Calculations on IrRuCu2Al4 in Cmm2 with r2SCAN meta-GGA yield a mean atomic volume of 13.2 A^3/atom.

Calculations on MgTi$_5$ intermetallic in P$\bar{6}$m2, no. 187 (under an applied pressure of 10 GPa) with GGA-PBEsol yield a lowest optical phonon frequency at Γ (imaginary shown as negative) of 39.40 cm-1.

Calculations on Mg$_2$PbI$_6$ (magnesium lead iodide) in C2/m, no. 12 with DFT-LDA yield a calculated energy band gap of 2.33 eV.

Calculations on PtHfS$_2$Se$_2$ in Cm, no. 8 with HSE03 (remark: doubtful: the cells may differ in a second way, such as a distortion that only some of them made, so their differences needn't come from the stated change) yield a calculated energy band gap of 0.97 eV.

Calculations on ordered Hf$_{1.5}$ZrTi$_{0.5}$Sn in Fmmm, no. 69 with GGA-PBEsol yield a bulk modulus K of 115 GPa.

Calculations on BAl$_2$PAs$_2$ in I$\bar{4}$m2, no. 119 with PET-MAD-S 1.6 (machine-learned potential) yield a second-order elastic constant C$_{44}$ of 72.01 GPa, a ν (Hill average) of 0.224, a Vickers hardness (empirical model) of 8.733 GPa, a longitudinal wave velocity of the polycrystalline aggregate of 6.742 km/s, a polycrystalline transverse sound velocity of 4.021 km/s and a θ$_D$^el of 496.6 K.

Calculations on SnY$_4$N$_2$S in P$\bar{6}$m2, no. 187 with vdW-DF2 yield a N(E) within ~0.2 eV of E$_F$ of 0.347 states/eV per atom.

With OFR2, we obtain for BaCa$_2$F$_6$ (barium calcium fluoride) in Immm, no. 71 an electron band mass of 0.54 m0.

Calculations on ordered Mg$_{0.25}$Hg$_{0.75}$S$_{0.5}$Te$_{0.5}$ in R3m, no. 160 ((0001) in-plane biaxial strain of +1%) with r2SCAN meta-GGA yield a lowest optical phonon frequency at Γ (imaginary shown as negative) of 16.99 cm-1.

With GGA-PBEsol, we obtain for TiVNi2Si4 in P4/mmm (remark: without LO-TO splitting) a maximum zone-center phonon frequency (no LO-TO splitting) of 407 cm-1.

Calculations on ZnMoN$_2$ (zinc molybdenum nitride) in P6$_3$/mmc, no. 194 with r2SCAN meta-GGA yield a lattice parameter a of 2.909 Å, a c lattice constant of 10.72 Å, a ρ$_{calc}$ of 8.007 g cm⁻³, a mean nearest-neighbor separation of 2.134 Å, a minimum first-shell distance around Mo of 2.119 Å and a maximum first-shell Mo–neighbour separation r$_{max}$ of 2.119 Å.

With PBEsol+DMFT, we obtain for VCrB4 in Pmmm a largest lasting magnetic moment of any d shell in the paramagnetic regime of 0.877 Bohr magnetons, a max. d-shell μ$_{inst}$ of 2.076 Bohr magnetons and a ratio of the quasiparticle effective mass to the band mass of 1.960.